Calculated properties

H at the Σ5 (310)[001] symmetric tilt grain boundary in fcc Cu, interstitial, 4.95 solute atoms per nm²
functional: DFT-r2SCAN
minimum H-Cu distance: 1.78 angstrom
q_Bader(H solute): -0.29 e
GB expansion along the plane normal, referenced to the clean GB: 0.16 angstrom